With ωB97M-V/SMD//B3LYP-D4, we obtain for the aqueous-phase reaction in which H2O2 oxidizes the Si-H bond of a Si(GeH3)(SiH3)2-H cluster used to model SiGe (extra explicit H2O: 3, etchant: 1 mol/L, mechanism: one-step oxidation) (remark: this method missed its lab check; probably too high, as this functional overestimates saddles with a long O-O bond) an electronic energy of the transition state relative to the separated reactants (Si-O forms, H-O forms, Si-H breaks, O-O breaks and 4 H transfers) of 139.4 kJ/mol.
With ωB97M-V/SMD//B3LYP-D4, we obtain for the oxidation of the Ge-H bond in the SiGe cluster model GeH(SiH3)(OH)-H by aqueous peracetic acid (extra explicit H2O: 3, etchant: 1 mol/L, mechanism: one-step oxidation) (remark: this method missed its lab check; probably too high, as this functional overestimates saddles with a long O-O bond) an electronic energy of the transition state relative to the separated reactants (Ge-O forms, H-O forms, Ge-H breaks and O-O breaks) of 79.7 kJ/mol.
Calculations on Ge–H bond oxidation in GeH(GeH3)2-H (germanium cluster model) by aqueous H2O2 (1 further explicit water, etchant at 1 mol/L, one-step oxidation) with ωB97M-V/SMD//B3LYP-D4 (remark: this method missed its lab check; probably too high, as this functional overestimates saddles with a long O-O bond) yield an electronic energy of the transition state relative to the separated reactants (Ge-O forms, H-O forms, Ge-H breaks and O-O breaks) of 131.2 kJ/mol.
Calculations on the wet-etch step in which aqueous F⁻ breaks the Ge-H bond of the germanium model cluster GeH(GeH3)2-H (no further explicit waters, etchant at 1 mol/L, direct path with no adduct) with ωB97M-V/SMD//B3LYP-D4 (remark: this method missed its lab check; no saddle was found, so a constrained structure stands in for it; with so few waters the separated reactants lie too high, so the etchant seems too reactive) yield an electronic energy of the transition state relative to the separated reactants (Ge-F forms and Ge-H breaks) of 99.5 kJ/mol.